Computed values

DFT (r2SCAN) predicts that VMoP$_2$ (space group No. 26) (periodic 2/2 multilayer) has a mean interatomic distance between vanadium and its 6 nearest neighbouring atoms of 2.395 Å.